DFT results

When GaPt3La2Ge4 in P-4m2, tetragonal is calculated with DFT (r2SCAN), the states at the Fermi level per eV per atom of its element (La 5d) is 0.48, the states at the Fermi level per eV per atom of its element (La 4f) is 0.099, the states at the Fermi level per eV per atom of its element (Pt 5d) is 0.20, the states at the Fermi level per eV per atom of its element (Ga 4s) is 0.083, the states at the Fermi level per eV per atom of its element (Ga 4p) is 0.16 and the states at the Fermi level per eV per atom of its element (Ge 4s) is 0.053.

When In2MgCa in P4/mmm, tetragonal is calculated with DFT (r2SCAN), the states at the Fermi level per eV per atom of its element (Ca 3d) is 0.25, the states at the Fermi level per eV per atom of its element (In 5s) is 0.066 and the states at the Fermi level per eV per atom of its element (In 5p) is 0.36.

We ran DFT (r2SCAN) on Ga3Pd4YSr2 in P-4m2, tetragonal and found that its states at the Fermi level per eV per atom of its element (Sr 4d) is 0.50, its states at the Fermi level per eV per atom of its element (Y 4d) is 0.96, its states at the Fermi level per eV per atom of its element (Pd 4d) is 0.25, its states at the Fermi level per eV per atom of its element (Ga 4s) is 0.042 and its states at the Fermi level per eV per atom of its element (Ga 4p) is 0.68.

When Rh3Pt in Pm-3m is calculated with DFT (r2SCAN), the states at the Fermi level per eV per atom of its element (Rh 4d) is 1.54 and the states at the Fermi level per eV per atom of its element (Pt 5d) is 1.06.